| Formula | Symmetry | System | Theory | Remark | Result |
|---|---|---|---|---|---|
| bare W(110) slab | - | Si atom (in C5H13O2Si; bonded to 2 O and C, and to W of the surface) of reacted Si(nPr)(OMe)3 (split into C5H13O2Si (on W) and CH3O (on W)), coverage 0.67 × 10¹⁴ cm⁻² | RPBE ΔSCF on r2SCAN+rVV10 geometries | not checked against measurements; other products may be lower | core-level Si 2p3/2 binding-energy shift (relative to Si bonded to 3 O and C in gaseous Si(nPr)(OMe)3, after adding the adsorbate-free surface's work function) -1.47 eV |
| a-In–Ga–Zn–O with cation ratio In:Ga:Zn = 3:1:2 | - | 11 O atoms (those within 4 Å of the defect) at an O vacancy (charge +2; the missing O was bonded to 3 In; nearest metals In at 2.5 Å, In at 2.6 Å, In at 3.0 Å, Zn at 3.2 Å and Zn at 3.4 Å) | r2SCAN | not checked against measurements; a learned potential made the glass; without the cell's charged background, about 0.2 eV higher per unit of positive charge | average initial-state O 1s BE shift vs. the same atoms in the defect-free cell -0.06 eV |
| rhodium (111) surface, bare before adsorption, with 5.4 × 10¹⁴ Br atoms/cm² adsorbed | - | removal of one surface atom as Rh(g), cell area 0.75 nm² | rev-vdW-DF2//r2SCAN+rVV10 | not checked against measurements; an upper bound; r2SCAN+rVV10's magnetism here may be an artefact | E_removal (easiest site found, any ligands from the surface) 6.97 eV |
| bare (001) surface of C54-TiSi2 | - | surface Ti atom (bonded to 8 Si, and to N of the adsorbate; 0.2 Å above the adsorbate-free surface's top heavy atom) beside intact adsorbed Zr(NMe2)4, coverage 0.64 × 10¹⁴ cm⁻² | r2SCAN ΔSCF on r2SCAN+rVV10 geometries | its lab check passed, but had no case like this; the thin slab distorts; the surface is metastable, as it has a lower form; its calibration, in a metal, may not carry over; a bond of the surface opens | Ti 2p3/2 binding energy (referenced to the Fermi level, calibrated to one measured line) 454.05 eV |
| pyridine adsorbed on AlN(10-10), with one OH on each top Al and one H on each top N | - | molecular adsorption, coverage 1.08 nm⁻² | ωB97M-V//r2SCAN+rVV10 | not checked against measurements; the surface is metastable, as it has a lower form | energy of adsorption, negative when adsorption is favorable -0.60 eV |
| bare ruthenium (0001) substrate | - | band of the bend of CH bonded to two C and Co (mixed with the C-C stretch of CH bonded to two C and Co; the highest in wavenumber of 6 such; 2 modes per cell) at the reacting site after the step CoCp(CO)2 → Co(C5H5)(CO)* + CO*, simulation cell of 1.0 nm² | r2SCAN+rVV10 | such values missed their lab check in r2SCAN+rVV10; the product may have lower forms | minimum harmonic wavenumber among the band's modes 1435 cm^-1; ν̃_harm of the band's highest-wavenumber component 1441 cm^-1 |
| wurtzite ZnS alloyed with Cd at 33.3% of the cation sites | - | no applied stress, one SQS realization with cell contents Zn32Cd16S48, uniformly poled (one domain) | r2SCAN | not checked against measurements | 33 component of the piezoelectric strain tensor d 3.8 pm/V; 31 component of the piezoelectric strain tensor d -2.2 pm/V; 15 component of the piezoelectric strain tensor d -6.3 pm/V; thin-film piezoelectric coefficient d33,f along c, substrate-clamped 2.22 pm/V |
| gas-phase dissociative ionization e⁻ + GeMe3(OSiH3) → GeMe3⁺ + SiH3O + 2 e⁻ | - | - | CCSD(T)//ωB97X-D3(BJ) | not checked against measurements | 0 K thermochemical threshold energy 11.29 eV |
| adsorbate-free Al(111) surface | - | ordered monolayer of the phosphonic acid C8H19O3P (R-PO(OH)2 → RPO3* + H2, R = octyl), coverage 4.15 molecules nm⁻², 2 per surface cell | rev-vdW-DF2 | - | gauche defect count of the molecular tails 0 per cell; mean molecule–substrate bond count 3 per molecule; average adsorbate–substrate bond length d(O–Al) 1.86 Å |
| InAlP2 (P-4m2) with Se on 1.56% of the P sites (3.4×10²⁰ cm⁻³) | - | ordered alloy, periodic array of neutral dopants, at the undoped r2SCAN lattice, no spin-orbit coupling | LAK on r2SCAN geometries | not checked against measurements | VBM shift upon doping, with host-core alignment -0.023 eV; Bloch spectral weight of the VB edge 98 %; Se character of the VBM 0.5 %; E_C(doped) − E_C(undoped) with the host cores aligned -0.036 eV; spectral weight P_Km(k) of the conduction band edge state 93 %; selenium character of the conduction band edge 2.2 % |
| surface reaction Si3H8* → SiH3SiH2SiH2* + H* on silicon-terminated CoSi2(111) precovered with 1.8 PF3/nm² | - | A = 1.12 nm² | RPBE//rev-vdW-DF2 | - | reverse barrier height, E_b,rev, from products at infinite separation on the surface 1.36 eV; apparent activation energy relative to the gas-phase reactant 1.01 eV |
| bare wurtzite ZnO(10-10) surface | - | surface O atom (bonded to 4 Zn; 0.2 Å below the adsorbate-free surface's top heavy atom) beside the adsorbed product of the step Si2Cl6 → SiCl3* + SiCl3* (SiCl3 = trichlorosilyl), coverage 0.75 × 10¹⁴ cm⁻² | r2SCAN+rVV10 | the product may have lower forms | smallest bonded O–Zn distance 1.88 Å; largest bonded O–Zn distance 2.17 Å |
| Mo(CO)6 adsorbed at aminated monoclinic HfO2(001) (bridging NH2: 3.8 nm⁻², bridging OH: 3.8 nm⁻²) | - | molecular adsorption, coverage 0.95 nm⁻² | HSE06-D3//r2SCAN+rVV10 | not checked against measurements; the surface is metastable, as it has a lower form | energy of adsorption, negative when adsorption is favorable -0.76 eV |
| hydroxylated monoclinic ZrO2(-111), with 4.5 bridging OH per nm² | - | reaction O-H* + ZnEt2 → O-ZnEt* + C2H6 (first ligand exchange), 1.33 nm² cell | rev-vdW-DF2//r2SCAN+rVV10 | not checked against measurements; includes a rearrangement of the surface | reactant adsorption energy (negative if bound) -1.10 eV |
| distorted, bare (100) slab of cubic TaN | - | surface Ta atom (bonded to 5 N, and to N of the adsorbate; 0.5 Å below the adsorbate-free surface's top heavy atom; one of 3 alike) beside intact adsorbed Hf(NMe2)4, coverage 0.65 × 10¹⁴ cm⁻² | PBEsol ΔSCF on r2SCAN+rVV10 geometries | its lab check passed, but had no case like this; the thin slab distorts; the surface is metastable, as it has a lower form; the slab is probably too thin, so it may be 0.4 eV off; its calibration, in a metal, may not carry over | Ta 4f7/2 binding energy (referenced to the Fermi level, calibrated to one measured line) 23.74 eV |
| Si(110) surface with all other sites capped by H | - | band of the Si-H stretch of SiH bonded to Ge and two Si (one mode per cell) beside the reacting site before the step GeH4(g) → GeH3* + H* (at two bonded surface atoms (bare Ge and bare Ge)), simulation cell of 1.3 nm² | PBEsol | not checked against measurements; rough, from few k-points | absolute IR intensity A per cell (E ∥ surface, both directions summed) 60 km/mol |
| a regular Si-Si bond with added NH near the interface of Si4O5N2 on Si(001) | - | 0.1 Å into the amorphous Si4O5N2 from interface 2 | HISS | one site in one model; shallow levels aren't counted; a lower structure may be missing; the passivant doesn't stay bonded at the defect; the defect moves or rebonds away from this site | thermodynamically stable charge state across the entire band gap of Si 0.00 e |
| gas-phase dissociative ionization e⁻ + La(NH2)(NEtMe)2 → La(NEtMe)2 + NH2⁺ + 2 e⁻ | - | - | B2GP-PLYP-D3(BJ)//ωB97X-D3(BJ) | not checked against measurements | 0 K thermochemical threshold energy 15.09 eV |
| O-deficient site (V_O) with added H close to the a-HfO2/a-SiO2 interface | - | in the amorphous HfO2, 2.7 Å away from interface 1 | HSE06 | one site in one model | total spin moment in charge state 0 1 μ_B; minimum bond length at the H atom (H–Hf bond), charge state 0 2.102 Å; IAO charge of the H atom, charge state 0 -0.38 e; Hirshfeld spin moment of the Hf atom carrying the most spin, charge state 0 0.41 μ_B |
| a-In–Ga–Zn–O with cation ratio In:Ga:Zn = 1:4:1 | - | Ga atom (bonded to 4 O at 1.83 to 1.87 Å) (the 2nd highest in coupling of 3 such), pristine, quenched model 6 | r2SCAN with semicore states | such values missed their lab check; a learned potential made the glass | ⁷¹Ga C_Q -15.8 MHz |
| zinc-blende ZnS(110) with 1 ML of H2S (one per surface Zn), one-third dissociated into SH and H | - | band of the S-H stretch of SH bonded to Zn (one mode per cell) at the reacting site before the step S-H* + MoO2Cl2 → S-MoO2Cl* + HCl, simulation cell of 1.2 nm² | r2SCAN+rVV10 | - | harmonic vibrational frequency 2650 cm^-1; anharmonic frequency (Morse estimate) 2543 cm^-1; harmonic freq. (deuterated, H → D) 1902 cm^-1 |
| adsorbed CH3CH2I on Mo(110) with preadsorbed I at 5.3 atoms/nm² | - | A = 1.12 nm² | rev-vdW-DF2 | - | net Bader charge of the adsorbate -0.02 e; ΔΦ_ads -0.49 eV; largest harmonic frequency of the adsorbed species 3068 cm^-1 |
| InGaZnO4 (amorphous, low density, 5.24 g/cm³) | - | O atom (bonded to 4 In; 3.55 Å from the defect) at an O vacancy with one H 4.2 Å away (charge -1; as H on metal; the missing O was bonded to 2 In and 1 Zn; the metals nearest to the vacant site are In at 1.6 Å, In at 1.8 Å, Zn at 2.2 Å, Zn at 2.6 Å and In at 3.4 Å) | HSE06 on r2SCAN geometries | such values missed their lab check; a learned potential made the glass; metals trap two of the electrons, and in HSE06 such forms are almost never as stable as charge +1 | ¹⁷O quadrupole coupling C_Q (eQV_zz/h) 2.64 MHz |
| an adlayer of Cp on Al/Cu-terminated θ-CuAl2(101) | - | 1.41 nm² cell | RPBE//rev-vdW-DF2 | not checked against measurements | E_form per adsorbate (mean, 0.7 nm⁻², reference states CH4(g), H2(g)) 6.59 eV; E_form per adsorbate (mean, 1.4 nm⁻², reference states CH4(g), H2(g)) 6.67 eV; E_form per adsorbate (mean, 2.1 nm⁻², reference states CH4(g), H2(g)) 6.77 eV; E_form per adsorbate (mean, 2.8 nm⁻², reference states CH4(g), H2(g)) 6.83 eV; E_form per adsorbate (mean, 3.6 nm⁻², reference states CH4(g), H2(g)) 6.99 eV; E_form per adsorbate (mean, 4.3 nm⁻², reference states CH4(g), H2(g)) 7.12 eV |
| Te-doped 4H-SiC (P6₃mc, 0.781% of C sites substituted, 3.8×10²⁰ cm⁻³) | - | neutral dopants in a periodic supercell, hexagonal site with 4 Si neighbours, lattice fixed at the undoped host's r2SCAN values, site symmetry m, without spin-orbit coupling | r2SCAN | not checked against measurements; another form is close in energy, and other methods may prefer it | dopant-induced shift of the lowest CBM sublevel -0.806 eV; spectral weight of the lowest level formed by splitting of the conduction band edge E_c 9 %; energy shift on doping of the second-lowest component of the split conduction band minimum -0.064 eV; unfolded spectral weight of the second-lowest component of the split conduction band minimum 18 %; doping-induced conduction band edge shift ΔE_c for the third split level from the bottom -0.015 eV; spectral weight of the third-lowest CBM-derived level 63 % |
| In-doped Σ7 (321)[-111] symmetric tilt grain boundary in fcc Cu | - | areal solute density 1/0.96 nm⁻² | r2SCAN | not checked against measurements | solute segregation energy at the as-cleaved fracture surface, no redistribution to more stable sites, relative to a substitutional site in bulk Cu (negative means attraction to the surface) -1.20 eV |
| cubic Y2O3 | Ia-3 | nearest-neighbor N_O–Al_Y pair, charge -1, on the Y site with 6 O at 2.25 to 2.33 Å, atom: Al with 3 O at 1.87 to 1.94 Å and 1 N at 1.91 Å, part of the defect | PBEsol ΔSCF on r2SCAN geometries | such values missed their lab check, which had only other elements | Al 2p binding energy minus that of aluminum substituting for yttrium in charge state 0 -0.81 eV |
| Ni2Al3 | P-3m1 | Ti_Ni, chemical potentials bounded by the elemental phases or spontaneous vacancy formation, competing compounds not considered | r2SCAN | not checked against measurements | solution energy of Ti under Ni-rich conditions, relative to bulk Ti 3.08 eV; solution energy of Ti under Al-rich conditions, relative to bulk Ti 1.48 eV |
| Sr/Ge co-substituted wurtzite GaN with cation-site fractions of 8.33% Sr and 8.33% Ge | - | zero stress, single Ga40Sr4Ge4N48 SQS, homogeneous polarization switching via the nonpolar h-BN-like phase | r2SCAN | not checked against measurements | ferroelectric switching barrier 462.3 meV per formula unit; energy difference between the reversed and initial states at fixed dopant positions 3.2 meV per formula unit; spontaneous polarization P_s (half the switched charge along c) 129.1 μC/cm2 |
| ceria (CeO2) | - | Se_O | HSE06 | - | closest selenium–oxygen distance, charge state +6 1.73 Å; Se dopant offset from the lattice site at q = +6 2.03 Å; closest selenium–cerium distance, charge state 0 2.64 Å; Se dopant offset from the lattice site at q = 0 0.00 Å |
| gaseous SiF3O | - | name: trifluorosiloxy radical | binary-encounter-Bethe (BEB) theory on G0W0 levels//ωB97X-D3(BJ) | not checked against measurements | electron energy E_max at peak ionization cross section 114 eV |
| 4H-SiC | P63mc | nearest-neighbor S_C–C_Si pair, 4H polytype, charge +1, spin 1/2, on the hexagonal site of C and the quasi-cubic site of Si, about Cs symmetry, nucleus: Si with 4 C at 1.87 to 1.90 Å, 2.63 Å from the atom with the most spin | r2SCAN on HSE06 geometries | the isotropic part lacks core polarization | isotropic ²⁹Si hyperfine parameter A_iso -37.1 MHz; A_dip(²⁹Si) (A∥ = A_iso + 2A_dip) -2.28 MHz |